Simulation summary

amorphous Si₄₄N₆₂H₂₆ (a model of SiN:H at 20 at.% H concentration), reaction Si-H + HF → Si-F + H2 of one molecule with one Si-H bond, one representative site, reacting bond 1.47 Å, attacked Si coordinated by H (1.47 Å) and 3 N (1.74, 1.75, 1.77 Å), leaving H by 1 Si
functional: transition-state theory on r2SCAN+rVV10
remark: not checked against measurements; the glass is a bond-switching model; no tunnelling or back reaction
log10 prefactor (s⁻¹, incl. ZPE term, 900 °C): 13.0

Si₂Cl₆ on unpassivated amorphous InGaZnO₄, molecular adsorbate, areal density 0.86 nm⁻²
functional: RPBE-D3//r2SCAN+rVV10
remark: not checked against measurements; one small patch, and a learned potential made the glass; at best metastable, as a reacted form is lower in r2SCAN+rVV10
adsorption energy E_ads (negative = exothermic): -1.28 eV